At the r2SCAN level, monoclinic As3 Na3 Pd1 Tc2 (space group P2_1/m, #11) (remark: the magnetic order is undecided) shows a maximum magnetic moment on an individual atom of 0.52 Bohr magnetons, a saturation magnetisation μ_0M_s of 0.06 T, an abs(P(EF)) of 6 % and an E(lowest non-FM order) − E(FM) of 1.2 meV per magnetic atom.
At the r2SCANh level, triclinic Cr1 F5 Sc1 (space group P-1, #2) shows a net spin moment of 0.00 μB per atom.